Computed values

When a Zn atom (bonded to 5 O; to 4 O without the defect; 2.40 Å from the defect) at interstitial H (charge -1; as a hydroxyl; nearest metals Zn at 2.4 Å, Zn at 2.4 Å, Zn at 2.4 Å, Zn at 2.4 Å and In at 2.5 Å) in amorphous In-Zn oxide (In:Zn = 1:2) is calculated with HSE06 on r2SCAN geometries (remark: such values missed their lab check; a learned potential made the glass; it may ionize in a larger cell; metals trap two of the electrons, and in HSE06 such forms are almost never as stable as charge +1), the C_Q(⁶⁷Zn) is 16.7 MHz.

We ran HSE06 on the selenium–fluorine complex (Se_Si–F_i) in Si (spin state with total moment 0 μB for defect charge +1 and 1 μB for defect charge 0) (remark: it has rearranged away from the named sites; depends on the cell's size) and found that its (+1/0) level relative to the valence band maximum is 1.08 eV and its (+1/0) level's depth below the conduction band minimum is 0.06 eV.

When an S atom (bonded to 3 W at 2.36 to 2.38 Å; 3.2 Å from the defect's centre; 1.4 Å into the monolayer WS2 from the other interface) at an S vacancy (charge -1; spin moment 1 μB; 1.5 Å into the monolayer WS2 from the interface) in a stack of amorphous HfO2/monolayer WS2 stack is calculated with PBEsol ΔSCF on HSE06+D3(BJ) geometries (remark: atoms' shifts narrowly missed their lab check; one small model of the interface), the S 2p ΔBE, initial-state part (with defect minus without, same atom) is -0.60 eV and the final-state contribution to the S 2p core-level shift relative to the same atom without the defect is 0.08 eV.

We ran harmonic transition-state theory on r2SCAN+rVV10//rev-vdW-DF2 on the reaction SiCH3* → CH3* + Si* on Mo/Si-terminated tetragonal MoSi2(110) (remark: the same calculation in rev-vdW-DF2 missed its lab check on barriers) and found that its log10(kf/s⁻¹) at 200 °C is -0.6, its log10(kf/s⁻¹) at 300 °C is 1.7, its log10(kf/s⁻¹) at 400 °C is 3.2 and its log10(k_rev/s⁻¹) at 300 °C, per site at unit coverages is 7.4.

When subsurface interstitial H under the Rh(100) surface (the most weakly bound atom of an adsorbed layer of 15.5 H atoms/nm² (9 per cell), with the others left on the surface, most stable site 2.15 to 4.3 Å deep) is calculated with rev-vdW-DF2, the largest shift in a host atom's position caused by all hydrogen atoms in the cell is 0.06 Å and the host-lattice strain energy per cell due to all H atoms is 0.12 eV.

We ran r2SCAN on HSE06 geometries on the carbon–yttrium complex (C_O–Y_Hf) in monoclinic HfO2 (No. 14) (charge +2, spin 1/2, on the O site with 3 Hf at a mean 2.08 Å, about C1 symmetry, nucleus: O with 4 Hf at 2.12 to 2.28 Å, 2.56 Å from the atom with the most spin) and found that its eQV_zz/h at the ¹⁷O nucleus is -1.10 MHz and its ∫(ρ↑ − ρ↓) dV over the atom's Voronoi cell is 0.021 electrons.

When an extra Ga atom in amorphous SiOₓ with x = 1.75 (charge +1, mean over cells) is calculated with PBEsol on r2SCAN geometries (remark: not checked against measurements; the glass is a bond-switching model), the migration energy barrier to a distance of 10 Å, referenced to the lowest site is 0.53 eV.

We ran r2SCAN on I trapped at a vacancy of Al in Ni3Al (No. 221) (I coordinated by 12 Ni) (remark: not checked against measurements; run without spin, though r2SCAN would give the crystal moments; the lowest interstitial has a host atom off its site, which may take a high barrier to reach; in the undisturbed crystal it would dissolve less, bind to vacancies much more strongly and perhaps move faster; the small cell strains the interstitial, raising its energy) and found that its vacancy trapping energy of interstitial iodine neglecting zero-point energy (positive when trapping is favorable) is 6.50 eV and its vacancy trapping energy of interstitial iodine with zero-point correction (positive when trapping is favorable) is 6.50 eV.

When the aluminum–nitrogen complex (Al_Si–N_O) in sinoite (Si2N2O) (ground-state configuration in each charge state) is calculated with r2SCAN (remark: not checked against measurements), the V_rel (q = 0) is 10.3 Å³.

When the gas-phase dissociation AlCl2(hmds)⁻ → AlCl2 + hmds⁻ (hmds: bis(trimethylsilyl)amido) is calculated with ωB97M-V//ωB97X-D3(BJ) (remark: not checked against measurements), the reaction energy for dissociation at 0 K is 3.05 eV.

We ran PBEsol on O diffusion along the Σ5 (310)[001] symmetric tilt grain boundary in fcc Ir (remark: the same calculation in r2SCAN missed its lab check) and found that its relative stability of substitutional O (energy above the lowest-energy O state there) is 0.46 eV and its ΔE(O_i) relative to the most stable O state there is 0.00 eV.

When a C atom (in C5H13InNO; bonded to 3 H and N; one of 2 alike) of the adsorbed product of the step O-InMe(dmp)* + H2O → O-In(OH)(dmp)* + CH4 (earlier: InMe2(dmp) binds at O-H and loses Me as CH4; dmp = 3-dimethylaminopropyl) on hydroxylated wurtzite ZnO(0001) (5.6 bridging OH/nm²) (surface concentration Γ = 0.92 nm⁻²) is calculated with PBEsol ΔSCF on r2SCAN+rVV10 geometries (remark: not checked against measurements; the slab has an unscreened polarization field; the product may have lower forms), the core-level C 1s binding-energy shift (relative to C bonded to 3 H and N in gaseous InMe2(dmp)) is -2.37 eV.

We ran PBEsol on r2SCAN geometries on dissolved Co in TaN (No. 189) (rich limits from the elemental reference phases or the onset of spontaneous vacancy formation, neglecting secondary compound phases) (remark: the same calculation in r2SCAN missed its lab check; may not be converged with the cell's size; this route is in doubt) and found that its activation energy for Ta-vacancy-mediated diffusion at equilibrium under Ta-rich conditions, referenced to the most stable site is 6.65 eV and its Q (V_Ta mechanism, equilibrium, N-rich, from the most stable site) is 3.96 eV.

When polar o-ZrO2 with 6.25% of the cations replaced by Ce (in-plane lattice fixed to the polar phase's (001) plane at +3% biaxial strain, most stable orientation of this phase, one Zr30Ce2O64 special quasirandom structure) is calculated with r2SCAN+rVV10 (remark: not checked against measurements), the ΔE relative to the polar Pca2_1 film is -19.5 meV per formula unit.

We ran RPBE on W-for-Ni substitution at the NiAl(110)‖w-AlN(000-1) (N-terminated) coincidence interface (A = 0.93 nm² per solute, coincidence lattice of 8:11 surface meshes, azimuthal rotation 12.4°, AlN strained by 3.7% and -2.7%) (remark: not checked against measurements; an idealized interface, with no sites tried inside the AlN) and found that its energy change on moving the solute from a substitutional site in bulk NiAl to the most stable segregation site is -0.95 eV.

We ran r2SCAN+rVV10 on rescaled rev-vdW-DF2 geometries on W(100) with subsurface interstitial O (most stable subsurface site within 2.15 Å of the surface, 1.2 O per nm²) (remark: the same calculation in rev-vdW-DF2 missed its lab check on pure metals) and found that its O absorption energy relative to H2O(g) − H2(g) (negative if exothermic) is 2.48 eV and its energy relative to the O adatom is 4.34 eV.